Simulation summary

r2SCAN+rVV10 run on Si(100)-(2×1) fully terminated by H–Si–Si–OH dimers, all oriented the same way along the row, reaction O-H* + SiH2Cl2 → O-SiH2Cl* + HCl (first ligand exchange), calculated in a cell of 1.18 square nanometers finished: length of the new Si-O bond in the product = 1.61 Å
r2SCAN+rVV10 run on amorphous SiO2 with 4.1 OH per nm², reaction O-H* + SiPh(OMe)3 → O-Si(OMe)3* + C6H6 (first ligand exchange), 1.45 nm² cell (remark: one patch of a glass that a learned potential made) finished: length of the new Si-O bond in the product = 1.61 Å
r2SCAN+rVV10 run on amorphous InGaZnO4 surface bearing 6.9 OH groups per nm², reaction O-SiHCl2* + H2O → O-SiHCl(OH)* + HCl (co-reactant's ligand exchange; following O-H* + SiHCl3 → O-SiHCl2* + HCl; the grafted Si is bonded to one O of the surface), cell cross-section 1.16 nm² parallel to the surface (remark: one patch of a glass that a learned potential made) finished: length of the new Si-O bond in the product = 1.65 Å
r2SCAN+rVV10 run on amorphous Al2O3 with 7.2 OH per nm², reaction SiMe3(OMe) → SiMe3* + OMe* (SiMe3(OMe) = methoxytrimethylsilane), 1.11 nm² cell (remark: one patch of a glass that a learned potential made; the product is barely a minimum; the slab has a lower form) finished: length of the new Si-O bond in the product = 1.78 Å, length of the new O-Al bond in the product = 1.75 Å
r2SCAN+rVV10 run on aminated monoclinic HfO2(001), with 3.8 bridging NH2 and 3.8 bridging OH per nm², reaction SiMe3(NMe2) → SiMe3* + NMe2* (SiMe3(NMe2) = (dimethylamino)trimethylsilane), 1.06 nm² cell (remark: the slab has a lower form) finished: length of the new Si-O bond in the product = 1.69 Å, length of the new N-Hf bond in the product = 2.16 Å
r2SCAN+rVV10 run on NH2/NH-terminated β-Si3N4(0001) (6.0 NH2/nm², 6.0 NH/nm²), etch step (*N)2(*NH)SiH + H2O(g) → (*N)2(*NH)Si(OH) + H2(g) (H2O replacing H), computational cell spanning 1.50 nm² in the surface plane finished: length of the new Si-O bond in the product = 1.64 Å
r2SCAN+rVV10 run on a-TiO2 with an OH site density of 4.1 sites/nm², reaction Si(nPr)(OMe)3 → Si(nPr)(OMe)2* + OMe* (Si(nPr)(OMe)3 = trimethoxy(propyl)silane), cell footprint 1.46 nm² (remark: one patch of a glass that a learned potential made) finished: length of the new Si-O bond in the product = 1.67 Å, length of the new O-Ti bond in the product = 1.79 Å
r2SCAN+rVV10 run on hydroxylated monoclinic ZrO2(-111), with 4.5 bridging OH per nm², reaction O-H* + SiCl4 → O-SiCl3* + HCl (first ligand exchange), 1.33 nm² cell finished: length of the new Si-O bond in the product = 1.57 Å
r2SCAN+rVV10 run on amorphous Si2N2O with 1.7 NH2, 3.4 OH and 3.4 NH per nm², reaction NH2* + H2O2 → OOH* + NH3 (surface group's replacement), cell cross-section 1.18 nm² parallel to the surface (remark: its edge-sharing tetrahedra may be unusually reactive; one patch of a glass that a learned potential made) finished: length of the new Si-O bond in the product = 1.67 Å
r2SCAN+rVV10 run on H-terminated Si0.5Ge0.5(100)-(2×1) with one H per dimer atom, etch step (*Ge)(*GeH)(*Si)SiH + H2O(g) → (*GeH)(*Si)SiH(OH) + *GeH (H2O breaking the Si-Ge back bond), Si site with initial bond lengths Si–H 1.49 Å, Si–Si 2.36 Å, Si–Ge 2.40 and 2.45 Å, cleavage of the 2.40 Å bond, 1.22 nm² surface cell (remark: one random arrangement of the alloy) finished: length of the new Si-O bond in the product = 1.66 Å, length of the new Ge-H bond in the product = 1.54 Å